Computed values

crystal; space group; method; remark; electronic DOS in a window of about ±0.4 eV centered on the Fermi energy [states/eV per atom]
Zn2LaCAs; P4mm; PBE; doubtful; 0.135